DFT results

Ge2MnSe4 (C2/m) by HSE06+D3 => density 5.00 g/cm³, energy above competing phases 62 meV/atom
Ga3NiPm (I4mm) by r²SCAN => density 7.66 g/cm³, energy above competing phases -7 meV/atom, states at Fermi level 0.41 per eV per atom
Mg2Mn3O8 (C2/m) by r²SCAN => density 4.34 g/cm³, energy above competing phases -3 meV/atom, cohesive energy 5.11 eV/atom
CdMg3Se4 (C2/m) by r²SCAN+rVV10 => density 4.97 g/cm³, cohesive energy 3.46 eV/atom
Hf6N (P-31m) by r²SCAN+rVV10 => density 13.23 g/cm³, energy above competing phases 11 meV/atom, cohesive energy 7.04 eV/atom, states at Fermi level 0.66 per eV per atom
Ag16Ca7MgTe16 (P-3m1) by HSEsol => density 6.42 g/cm³, energy above competing phases 5 meV/atom
scheelite-type barium molybdate(VI) by r²SCAN => density 4.90 g/cm³, energy above competing phases -114 meV/atom, cohesive energy 5.91 eV/atom [measured: density = 4.975 g/cm³ (scheelite)]
Sb2Te3 (C2/m) by r²SCAN+rVV10 => density 6.26 g/cm³, energy above competing phases 35 meV/atom, cohesive energy 2.71 eV/atom [measured: Sb2Te3 (R-3m): density = 6.49 g/cm³, cohesive energy = 2.53 eV per atom (heats of formation)]